Computed values

Calculations on MnTiO4 [P21/m] with r²SCAN+U yield a B0 of 134 GPa. Calculations on Br replacing S (Br(S)) in CdGaSbS [R3m, No. 160] with a hydrogen-like model (on r²SCAN+rVV10's band mass) (remark: a hydrogen-like estimate) yield a HSE06 ionization energy of the deepest defect level, measured from the nearer band edge of 0.01 eV and a HSE06 bromine donor ionization energy of 0.01 eV.